DFT results

## amorphous SiO2 surface with 4.1 OH groups per nm², band of the O-H stretch of weakly hydrogen-bonded OH bonded to Hf and Si (one mode per cell) at the reacting site after the step O-H* + O-Hf(OH)3* → (O)2Hf(OH)2* + H2O (earlier: HfCl4 binds at O-H and loses Cl as HCl, then H2O replaces the grafted group's Cl with OH, releasing HCl (three times)), lateral cell size 1.5 nm²
GGA-PBEsol results
remark: such values missed their lab check in r2SCAN+rVV10; one small patch, and a learned potential made the glass; the product may have lower forms
harmonic wavenumber: 3552 cm-1